Computed values

Task: estimate the PBE result for a (110)-oriented surface of AlGaInP3 (No. 20) (film thickness 15.9 Å) (remark: doubtful: it includes the strain energy of another functional's geometry).
Answer: surface energy 1.27 J/m^2

Task: estimate the HSE06 result for the (10-10) surface of wurtzite MgO (P63mc) (8.6 Å film).
Answer: IP 6.56 eV
Experimentally, MgO (Fm-3m) has an ionisation energy of 6.7 eV (MIES).

Q: What does r²SCAN+D4 give for In6S3Se2Te (No. 8)?
A: The hole effective mass (harmonic mean over directions) is 0.299 mₑ and the mixing enthalpy with respect to R3m In2SeS and R3m In2TeS is -1.365 meV atom⁻¹.

Task: estimate the PBE result for a (010)-oriented surface of Ta2W3 (No. 69) (film thickness 4.6 Å).
Answer: calculated energy gap 0.00 eV

Task: estimate the r²SCAN+rVV10 result for a (10-10)-oriented surface of wurtzite aluminum phosphide (No. 186) (film thickness 16.7 Å).
Answer: surface energy 1.04 J/m^2

Task: estimate the PBE result for Ag substituting for Mg in MgVAs2 (P63/mmc) (1 in 8).
Answer: D(E) averaged from about 0.4 eV below to about 0.4 eV above E_F 0.428 states/eV per atom, spin polarization around the Fermi energy -7.07 %, net spin magnetisation per cell 6.8 μB and highest spin magnetic moment among all atomic sites 0.874 μB

Task: estimate the r²SCAN+D3(BJ)-ATM result for a neutral vacancy on the Ga sublattice (V_Ga) (site 1 of 2) in gamma-gallium selenide (No. 160) (Se-rich chemical potentials, 64 atoms per supercell, biaxial ε_∥ = +2% in (0001)) (remark: doubtful: it includes the strain energy of another functional's geometry).
Answer: energy of formation 1.42 eV

Task: estimate the PBE result for LaAl2 (I41/amd).
Answer: D(E) averaged from about 0.4 eV below to about 0.4 eV above E_F 0.604 states/eV per atom

Task: estimate the PET-OMAD-S (machine-learned potential) result for Pb6S2Se3Te (No. 8).
Answer: ΔH_f -0.46 eV atom⁻¹

Q: What does PET-OMAD-S (machine-learned potential) give for a neutral vacancy on the Y sublattice (V_Y) in C15 Ir2Y (supercell of 24 atoms, under iridium-rich conditions)?
A: The energy of formation is 1.43 eV.

Task: estimate the PBEsol result for a slab model of the (100) surface of chromium dioxide (thickness ~9 Å, S replacing the outermost O atoms).
Answer: D(E) averaged from about 0.2 eV below to about 0.2 eV above E_F 0.361 states/eV per atom, spin polarization around the Fermi energy 95.70 % and highest spin magnetic moment among all atomic sites 1.878 μB

Task: estimate the PBEsol result for the (110) surface of YPdGe (F-43m) (6.8 Å film) (remark: doubtful: it includes the strain energy of another functional's geometry).
Answer: surface energy 1.23 J/m^2

Q: What does PBEsol give for AlRu3Ti2 (No. 164)?
A: The ρ is 8.557 g/cm3, the average nearest-neighbor distance is 2.575 Å, the unit cell dimension a is 4.294 Å, the unit-cell edge length c is 5.175 Å, the mean interatomic distance between aluminum and its 8 nearest neighbouring atoms is 2.625 Å and the mean interatomic distance between titanium and its 8 nearest neighbouring atoms is 2.612 Å.

Task: estimate the PBE result for the (100) surface of CuAl5 (Cmmm) (7.9 Å film).
Answer: D(E) averaged from about 0.2 eV below to about 0.2 eV above E_F 0.406 states/eV per atom

Task: estimate the PBE result for a substitutional Ga impurity at the Ag site (Ga_Ag) in CsCl-type AgLu (1/16 substitution).
Answer: D(E) averaged from about 0.4 eV below to about 0.4 eV above E_F 0.608 states/eV per atom

Q: What does rev-vdW-DF2 give for a sheet of BiSbTe3 (C2/m) (2 layers)?
A: The calculated energy gap is 0.44 eV.